cubic KAg₃O₄ (Pm3̄n) by r2SCAN → total magnetic moment per atom 0.0 μB/atom
MgSeO3·2H2O (P21/c) by r2SCAN → total magnetic moment per atom 0.0 μB/atom
triclinic W₅TcAs₁₂ (P1) by r2SCAN → total magnetic moment per atom 0.0 μB/atom
monoclinic Al₂H₆B₃C₃P₅O₂₀ (P2₁) by HSEsol → total magnetic moment per atom 0.0 μB/atom
tetragonal ZrTaIr₂SnSb (P4̄m2) by PBEsol → total magnetic moment per atom 0.0 μB/atom
rhombohedral Na₃Dy₄Cu₂₄BeO₃₂ (R3) by r²SCAN+U (remark: 4f moments left out) → total magnetic moment per atom 0.0 μB/atom
hexagonal WRe₂Pt₂C₂ (P6₃/mmc) by r2SCAN → total magnetic moment per atom 0.0 μB/atom
Li5Ti7Os6 (P4/mmm) by r²SCAN+rVV10 → total magnetic moment per atom 0.0 μB/atom
tetragonal NdGaCl₄ (I4₁/amd) by r²SCAN+rVV10 (remark: 4f moments left out) → total magnetic moment per atom 0.0 μB/atom
monoclinic BeCdGe₂As₄ (Pc) by r2SCAN → total magnetic moment per atom 0.0 μB/atom
cubic Cs₆Ga₁₃Ge₁₃As₈ (F4̄3m) by r2SCAN → total magnetic moment per atom 0.0 μB/atom
B2 FeSi by r2SCAN → total magnetic moment per atom 0.0 μB/atom; vs experiment: FeSi (phase not stated): saturation moment per atom 0.1 μB (5 K, disordered alloy, per Fe atom, magnetisation measurements)
hexagonal Zr₆Ge₂Si (P6̄2m) by r2SCAN → total magnetic moment per atom 0.0 μB/atom
orthorhombic Mg₃NiO₄ (Cmcm) by r²SCAN+U → total magnetic moment per atom 0.0 μB/atom
monoclinic Rb₂Hf₄Zr₂C₃O₆ (P2₁/c) by r2SCAN → total magnetic moment per atom 0.0 μB/atom
rhombohedral Rb₇Sc₁₅S₁₈ (R3̄) by PBEsol → total magnetic moment per atom 0.0 μB/atom
cubic perovskite AgMgF₃ by r²SCAN+rVV10 → total magnetic moment per atom 0.0 μB/atom
orthorhombic ScHfAu₄ (Cmmm) by r2SCAN → total magnetic moment per atom 0.0 μB/atom
triclinic Ag₁₅Ta₁₄O₄₂ (P1̄) by r2SCAN → total magnetic moment per atom 0.0 μB/atom
KPtIn3 (P4/nmm) by r²SCAN+rVV10 → total magnetic moment per atom 0.0 μB/atom
Ba8Hf6O19 (P4/mmm) by r2SCAN → total magnetic moment per atom 0.0 μB/atom
triclinic RbZn₂VMoO₈ (P1̄) by r2SCAN → total magnetic moment per atom 0.0 μB/atom
triclinic Pt₄Br₇F₉ (P1) by rev-vdW-DF2 → total magnetic moment per atom 0.0 μB/atom
trigonal Zr₃O (P321) by PBEsol → total magnetic moment per atom 0.0 μB/atom
rhombohedral MgTe (R3̄) by r²SCAN+rVV10 → total magnetic moment per atom 0.0 μB/atom
monoclinic WNi₉Pt₂ (C2/m) by r2SCAN (remark: the magnetic order is undecided) → total magnetic moment per atom 0.4 μB/atom
triclinic Ni₂₀Pt₄Ge₂₂BAs (P1) by r2SCAN → total magnetic moment per atom 0.0 μB/atom
CdTe3 (P-3m1) by r²SCAN+D4 (remark: the magnetic order is undecided) → total magnetic moment per atom 0.0 μB/atom
tetragonal Ca₁₂H₄Si₃O₁₆ (P4̄) by r2SCAN → total magnetic moment per atom 0.0 μB/atom
tetragonal Cu₂ZnHfTe₄ (I4̄) by r2SCAN → total magnetic moment per atom 0.0 μB/atom
CuNi12O6(OH)10F4 (C2/m) by r²SCAN+U (remark: the magnetic order is undecided) → total magnetic moment per atom 0.2 μB/atom
NbPdAs8 (P-31c) by r²SCAN+rVV10 → total magnetic moment per atom 0.1 μB/atom